DFT results

Crystal, Case, Method, Remark, TS N···Si distance (bond cleavage) [Å], "Absolute value of the transition-state imaginary frequency, frozen slab [cm-1]", net QTAIM charge on the adsorbate in the transition state [e], Zero-point vibrational energy correction to the forward reaction barrier [eV]
SiH₃N(CH₃)₂* → N(CH₃)₂* + SiH₃* step on Si-terminated tetragonal-phase MoSi₂(112) at an F pre-coverage of 14.5 nm⁻², supercell area of 1.24 nm², rev-vdW-DF2, "the layer has a lower arrangement that the search missed; the barrier may be too high, as the path starts above the reactants' lowest state; the surface itself rearranges; the layer rearranges into a higher form than its reference, and a lower one may exist; may include a further rebuilding of the surface", 2.44, 243, -0.13, 0.05